Calculated properties

reconstructed F-terminated amorphous HfO2, recoil ejection of O from the surface, O recoil perpendicular to and away from the surface, site 2.49 Å below the outermost atom, 2 O–Hf surface bonds, cell area 1.19 nm², 0 K by r2SCAN+rVV10 on r2SCAN geometries (remark: not checked against measurements; a learned potential made the glass) -> E_removal (neutral O to infinite separation, unrelaxed) 10.20 eV
initially clean Mo(100) surface with Cl at a coverage of 7.6 × 10¹⁴ cm⁻², recoil ejection of MoCl2 from the surface, kick along the outward normal to the group MoCl2 as a whole with ligands that it shared with its neighbours, which has 9 Mo-Mo and 2 Cl-Mo bonds to the surface and whose Mo lies 2.03 Å below the highest atom, 0.79 nm² cell at 0 K by r2SCAN+rVV10 on r2SCAN geometries (remark: the same calculation in r2SCAN missed its lab check on differences between elements' cohesive energies) -> rigid separation energy of neutral MoCl2 from the surface (no atoms relaxed) 9.62 eV
initially bare Al(110), then modified (added O: 2.2 per nm²), recoil ejection of O from the surface, kick along the outward normal to the O atom, which has 3 O-Al bonds to the surface and is outermost, 0.90 nm² cell at 0 K by PBEsol on r2SCAN geometries (remark: the same calculation in r2SCAN missed its lab check on differences between elements' cohesive energies) -> E_removal (neutral O to infinite separation, unrelaxed) 7.73 eV
Si(111), with one H on each top Si atom, then modified (added HCl: 2.6 per nm²), recoil ejection of Si from the surface, kick along the outward normal to the Si atom and not to its ligands, which has 1 Si-Si and 3 Si-Cl bonds to the surface or its ligands and lies 0.82 Å below the highest atom, 1.15 nm² cell at 0 K by r2SCAN meta-GGA (remark: this method missed its lab check on differences between elements' cohesive energies) -> E_removal (neutral Si to infinite separation, unrelaxed) 12.29 eV